First-principles data

Within r2SCAN+rVV10, XeF2 on the fully Si–OH terminated 4H-SiC(0001) surface (adsorbed without dissociation, 1.02/nm²) (remark: an idealized termination) is found to have a shortest hydrogen bond (O-H···F, from the surface's H to the acceptor) of 1.95 Å and a largest change in Xe-F bond length on adsorption of 0.018 Å. Nb on Sc's site in Al3Sc (Pm-3m) (rich limits set by the pure elements or spontaneous vacancies, ignoring other compounds) was studied in PBEsol on r2SCAN geometries (remark: not checked against measurements), where its solution energy (Al-rich, Nb from bulk Nb) equals -1.16 eV and its solution energy (Sc-rich, Nb from bulk Nb) equals 0.73 eV. Within PBEsol + non-self-consistent spin-orbit coupling on rescaled r2SCAN geometries, a suspended (110)-oriented film, 2.32 nm in thickness, of RuAl (Pm-3m, #221) (11 monolayers, 300 K, transport along [1-10]) (remark: not checked against measurements; functionals differ widely on its moments) is found to have a ballistic conductance per width of 25.7 G₀/nm, a ballistic conductance per cross-sectional area of 0.859 ×10¹⁵ S/m², a ratio to the bulk's ballistic conductance per area of 0.643 and a ratio to the bulk's conductivity (at the same constant relaxation time) of 0.527. The reaction O-H* + CoCp2 → O-Co(C5H5)* + CpH (CoCp2 = bis(cyclopentadienyl)cobalt) at a full inhibitor layer of (dimethylamino)trimethylsilane (bound by SiMe3(NMe2) + H* → SiC3H9* + C2H7N; 0.7 per nm²) on methylated amorphous SiO2 (a model of SiOCH), with 2.8 Si-CH3 and 1.4 OH per nm² (1.45 nm² cell) was studied in r2SCAN+rVV10 (remark: one patch of a glass that a learned potential made; the slab may have a lower form), where its Bader charge of the reacting O atom at the transition state equals -1.44 e, its Bader charge of the reacting H atom at the transition state equals 0.45 e, its Bader charge of the reacting Co atom at the transition state equals 0.92 e and its Bader charge of the reacting C atom at the transition state equals -0.19 e. A Zn atom (neighbours O at 1.90, 1.93 and 2.08 Å; H at 1.68 Å; nearest metal Ga at 3.05 Å; 1.68 Å from the defect) at an O vacancy holding one H (charge -1; as H on metal; the missing O was bonded to 2 Ga and 2 Zn; nearest metals Ga at 1.3 Å, Zn at 1.8 Å, Zn at 2.0 Å, Zn at 3.1 Å and Ga at 3.6 Å) in non-crystalline In–Ga–Zn oxide with [In]:[Ga]:[Zn] = 1:3:6 was studied in HSE06 on r2SCAN geometries (remark: such values missed their lab check; a learned potential made the glass; metals trap two of the electrons, and in HSE06 such forms are almost never as stable as charge +1; includes a lasting rearrangement of the glass), where its quadrupole coupling C_Q of ⁶⁷Zn equals -18.0 MHz and its field-gradient asymmetry η equals 0.47. One F atom captured by the Ti monovacancy in TiN (Fm-3m, #225) (fluorine with 3 Ti and 4 N in its coordination shell) was studied in DFT-r2SCAN (remark: not checked against measurements), where its binding energy of interstitial F to the vacancy (positive if they attract, without zero-point energy) equals 1.94 eV and its binding energy of interstitial F to the vacancy (positive if they attract, with zero-point energy) equals 1.96 eV. Substitutional iridium in Si-I (charge 0, spin 1/2, about C3v symmetry, nucleus: Si with 4 Si at 2.35 to 2.36 Å, 5.86 Å from the atom with the most spin, mean of 3 alike) was studied in PBEsol on HSE06 geometries, where its net spin on the atom (in its Voronoi cell) equals 0.023 electrons. An N atom (in C6H18N3Ti; bonded to 2 C and Ti) of the adsorbed product of the step Ti(NMe2)4 → Ti(NMe2)3* + NMe2* on pristine Ru(0001) (adsorbate coverage of 0.99 per nm²) was studied in r2SCAN ΔSCF on r2SCAN+rVV10 geometries (remark: not checked against measurements; the product may have lower forms; the hole is probably overscreened in this small cell), where its core-level N 1s binding-energy shift (relative to N bonded to 2 C and Ti in gaseous Ti(NMe2)4, after adding the adsorbate-free surface's work function) equals 0.03 eV and its final-state (screening) part of the N 1s shift (relative to N bonded to 2 C and Ti in gaseous Ti(NMe2)4, after adding the adsorbate-free surface's work function) equals -1.78 eV. Within HSE06 ΔSCF on r2SCAN+rVV10 geometries, a C atom (in C10H14IrO4; bonded to H and 2 C; C-C 1.39 to 1.42 Å) of the adsorbed product of the step O-H* + Ir(acac)3 → O-Ir(acac)2* + Hacac on (0001)-oriented α-Al2O3 with its surface hydroxylated to 15.3 bridging OH per nm² (adsorbate coverage of 0.73 per nm²) (remark: its lab check passed, but had no case like this; the product may have lower forms) is found to have a core-level C 1s binding energy (from the vacuum level of the adsorbate-free surface, calibrated to one measured line) of 288.05 eV. the electron-impact fragmentation of GaCl2(AsH3) gas into the cation GaCl(AsH3)⁺ and the atomic anion Cl⁻ was studied in B2GP-PLYP-D3(BJ)//ωB97X-D3(BJ) (remark: not checked against measurements), where its thermochemical threshold energy at 0 K equals 7.06 eV. Within HISS, H interstitial defect in amorphous In2O3 (180-atom model no. 6) (remark: a learned potential made the glass; the activation energy is too high, to judge by measurements; the highest saddle's energy is only estimated) is found to have a long-range migration barrier from the deepest site (charge +1) of 1.52 eV. the second TS of hydrolytic Si–O bond scission by H2O in aqueous Si(OSiH3)(OH)F-OSiH3 (a molecular model of SiO2) (3 further explicit waters, in pure water, associative path; at this point: 3 H transfers) was studied in B3LYP-D4/C-PCM, where its Si-O distance (bond to the leaving group) equals 1.770 Å and its magnitude of the imaginary frequency equals 606 cm-1. Within CCSD(T)//ωB97X-D3(BJ), the gas-phase dissociative ionization e⁻ + SiHFCl2 → SiFCl2 + H⁺ + 2 e⁻ (remark: not checked against measurements) is found to have a thermochemical threshold energy at 0 K of 17.65 eV. Within PBEsol ΔSCF on r2SCAN geometries, a vanadium-for-gallium substitution in monoclinic Ga2O3 (charge +2, on the Ga site with 4 O at 1.84 to 1.87 Å, atom: O with 1 V at 1.73 Å and 2 Ga at 1.93 to 2.12 Å, 1.7 Å from the defect) (remark: such values missed their lab check) is found to have a core-level O 1s binding-energy shift (relative to the same site in the perfect crystal) of 1.33 eV and a core-level O 1s binding-energy shift (relative to the mean over O's sites in the perfect crystal) of 1.44 eV. Within DFT-r2SCAN, Hf0.5Zr0.5O2:Mg (Pca2₁, 3.12% cation-site substitution, 1.56% of O sites vacant for charge balance) (cell relaxed to zero stress, single Zr16Hf15MgO63 SQS, all units switched together via the tetragonal structure) (remark: not checked against measurements) is found to have a switching barrier of 48.8 meV per formula unit, an energy of the reversed state relative to the start, with the dopants left in place of 10.4 meV per formula unit and a spontaneous polarization (half the charge switched along c) of 47.9 μC/cm². Within LC-ωPBE-D3(BJ)/SMD//B3LYP-D4, Si–Si bond cleavage in the silicon cluster model Si(SiH3)2(OH)-SiH3 by HF and H3O⁺ in aqueous solution (3 additional explicit water molecules, 1 M preassociated etchant, associative pathway) (remark: this method missed its lab check) is found to have a Gibbs energy barrier at 25 °C (largest rise from the reactants or any minimum reached first) of 141.4 kJ/mol and a log10 of the Eyring rate per bond in s⁻¹ (25 °C, 1 mol/L of preassociated etchant) of -12.0. Co on Ga's site in wurtzite GaN (P63mc) (in its lowest form at each charge) was studied in DFT-r2SCAN (remark: not checked against measurements), where its relaxation volume (charge 0) equals -0.1 Å³, its slope of the formation energy with tensile biaxial strain in the (001) plane (charge 0) equals 0 meV/%, its slope of the formation energy with tensile strain under uniaxial stress along [100] (charge 0, minimum over orientations) equals -4 meV/% and its slope of the formation energy with tensile strain under uniaxial stress along [100] (charge 0, maximum over orientations) equals 8 meV/%. Ti_W in a-W2C (average over sites) was studied in RPBE on r2SCAN geometries (remark: not checked against measurements; a learned potential made the glass; sites were chosen for an easy hop of the host's atom), where its binding energy to a neighbouring W vacancy (positive if they attract) equals -0.04 eV, its barrier to hop into a neighbouring W vacancy equals 0.54 eV and its activation energy of the vacancy hop relative to W's own (barrier difference less binding) equals -0.37 eV. gaseous TeOF4 (name: tetrafluorooxotellurium) was studied in ωB97M-V//ωB97X-D3(BJ) (remark: not checked against measurements), where its vertical ionization energy equals 12.74 eV, its adiabatic ionization energy equals 11.88 eV, its vertical electron affinity equals 2.26 eV and its anion vertical detachment energy equals 5.20 eV. the gas-phase reaction GeCl4(PMe3) → GeCl4 + PMe3 was studied in a collision-limit estimate on r2SCAN-D4//PBE0-D3(BJ) (remark: not checked against measurements; at the collision or kT/h limit), where its log10 of an upper bound on the high-pressure rate constant in s⁻¹ (200 °C) equals 13.0. LaOsSi3 (I4mm, #107) (r²SCAN geometry) was studied in HSE06 + Boltzmann transport with a constant mean free path (remark: the same calculation in r2SCAN missed its lab check), where its apparent carrier density from the size of the mean Hall coefficient at 295 K equals 4.69 ×10²² cm⁻³ and its Hall mobility at 295 K per nm of mean free path equals 0.738 cm²/(V s). Within rev-vdW-DF2, Ir(CH2CHCH2)3* + O* → Ir(CH2CHCH2)2(CH2CCH2)* + OH* on Ir(111) (remark: this method missed its lab check; a lower path, on which other bonds change too, may exist) is found to have an activation barrier from the separately adsorbed reactants of 1.10 eV. Within ωB97M-V//ωB97X-D3(BJ), the gas-phase ion-pair formation e⁻ + dioxane → C4H7O2⁺ (SMILES [CH]1COCCO1) + H⁻ + e⁻ (parent molecule: 1,4-dioxane) (remark: not checked against measurements) is found to have a thermochemical threshold energy at 0 K of 9.68 eV. The reaction YCl* + 2 F* → Y vacancy + YF2Cl(g) at a top Y atom (originally bonded to 3 O and 3 F) on fluorinated bixbyite Y2O3(111), with 3.1 F per nm² (1.94 nm² cell) was studied in r2SCAN+rVV10 (remark: not checked against measurements), where its desorption energy of the etch product equals 8.74 eV. A P atom (bonded to 3 C, and to Cu of the surface) of intact adsorbed PMe3 on bare Cu(111) (coverage 1.14 per nm²) was studied in RPBE ΔSCF on r2SCAN+rVV10 geometries (remark: its lab check passed, but had no case like this), where its core-level P 2p3/2 binding energy (from the Fermi level, calibrated to one measured line) equals 130.92 eV. Within LAK, Ba2Bi (I4/mmm) (r2SCAN structure) (remark: without dispersion, so weakly bound layers or chains may lie too far apart) is found to have a ballistic conductance per area (across the (001) plane) of 0.0292 ×10¹⁵ S/m², a ballistic conductance per area (across the (100) plane) of 0.169 ×10¹⁵ S/m², a ballistic conductance per area (across the (110) plane) of 0.153 ×10¹⁵ S/m², a ballistic conductance per area (across the (101) plane) of 0.163 ×10¹⁵ S/m² and a ballistic conductance per area (across the (111) plane) of 0.151 ×10¹⁵ S/m². Within ωB97M-V//ωB97X-D3(BJ), the electron-impact fragmentation of WOCl4(C2H4) gas into the cation WCl4(C2H4)⁺ and the atomic anion O⁻ (remark: not checked against measurements) is found to have a thermochemical threshold energy at 0 K of 12.19 eV. Within ωB97M-V//ωB97X-D3(BJ), the gas-phase dissociation SiHEt2⁺ → SiHEt + C2H5⁺ (remark: not checked against measurements) is found to have a dissociation energy at 0 K of 4.09 eV. An O atom (bonded to 2 In and 2 Zn; 3.17 Å from the defect) at an O vacancy holding one H (charge +1; as H on metal; the missing O was bonded to 2 In and 2 Zn; nearest metals Zn at 2.0 Å, In at 2.2 Å, In at 2.2 Å, Zn at 2.5 Å and Zn at 3.5 Å) in non-crystalline In–Ga–Zn oxide with [In]:[Ga]:[Zn] = 2:1:1 was studied in DFT-r2SCAN (remark: such values missed their lab check; a learned potential made the glass), where its quadrupole coupling C_Q of ¹⁷O equals 1.23 MHz and its field-gradient asymmetry η equals 0.84. the gas-phase dissociation IrF3(OH)⁺ → IrF2(OH) + F⁺ was studied in ωB97M-V//ωB97X-D3(BJ) (remark: not checked against measurements; a ground state's spin is unsure), where its dissociation energy at 0 K equals 9.85 eV. Within B2GP-PLYP-D3(BJ)//ωB97X-D3(BJ), the gas-phase dissociative ionization e⁻ + GaCl2(NMe2) → GaCl(NMe2)⁺ + Cl + 2 e⁻ (remark: not checked against measurements) is found to have a thermochemical threshold energy at 0 K of 11.51 eV. Within DFT-HSE06, Heusler Pd2ZrAl (r²SCAN geometry) (remark: the lattice has imaginary phonons at 295 K in one or more functionals) is found to have a ballistic conductance per area (across the (001) plane) of 0.591 ×10¹⁵ S/m², a ballistic conductance per area (across the (110) plane) of 0.654 ×10¹⁵ S/m² and a ballistic conductance per area (across the (111) plane) of 0.699 ×10¹⁵ S/m².